DFT results

Crystal, System, Method, Remark, Energy of the heaped or upright form less the flat-lying form [eV]
Al5 cluster on Pt(111), unreacted with the surface, RPBE, the same calculation in r2SCAN+rVV10 missed its lab check, 1.38